With r²SCAN+rVV10, we obtain for an F atom (bonded to 2 In of the surface) of reacted SiF4 (split into F3Si (on O) and F (on In)) on (111)-oriented bixbyite In2O3 with a bare surface (adsorbed at a surface density of 0.56 × 10¹⁴ per cm²) (remark: other products may be lower) a shortest bond length F-In (to the surface) of 2.21 Å, a longest bond length F-In (to the surface) of 2.32 Å and a height above the adsorbate-free surface's top heavy atom of 0.3 Å.